Calculated properties

formula & space group & case & functional & mean atomic volume [A^3/atom] \\
\hline
Cr$_{2}$Co & Fd-3m & -1% (111) biaxial strain & MEAM (force field) & 12.6 \\